Formula & Space group & Functional & Lowest ω_opt(Γ) (< 0 if imaginary) [1/cm] \\
\hline
Ag4SrP2 & R-3m & GGA-PBEsol & 53.36 \\